DFT results

* Pr$_{2}$SiN$_{3}$ (Cmce): r2SCAN meta-GGA heat of formation -1.44 eV/atom
* ordered inverse spinel Zn$_{2}$SnO$_{4}$ (P4$_{1}$22): HSE06 hybrid DFT magnetic moment per atom 0.00 μB per atom
* SrPdGa$_{3}$ (Cmcm), (011) surface: r2SCAN meta-GGA WF 3.75 eV
* CoNb8Mo3O32 (P1), (01-2) surface: r2SCAN meta-GGA surface formation energy 0.52 J m⁻²
* Pd9Te4 (P21/c), (001) surface: RPBE (remark: on (001), next to Pd) DFT-RPBE O$_{2}$ dissociation barrier relative to the adsorbed molecule 0.805 eV, DFT-RPBE O$_{2}$ dissociation barrier starting from the gas-phase molecule 0.56 eV, final-state energy E$_{FS}$ for O$_{2}$ dissociation (adjacent fragments, RPBE) -0.25 eV, transition-state energy E$_{TS}$ for dissociative adsorption of O$_{2}$ with the RPBE functional 0.56 eV
* TaPt$_{2}$Be (P4/mmm), (102) surface: r2SCAN meta-GGA WF 5.06 eV
* Rh$_{4}$Cu (R$\bar{3}$m): r²SCAN, from the Fermi surface directionally averaged Drude plasma energy 7.35 eV
* L21 Fe$_{2}$TiAl, (100) surface: r2SCAN meta-GGA surface formation energy 2.10 J m⁻²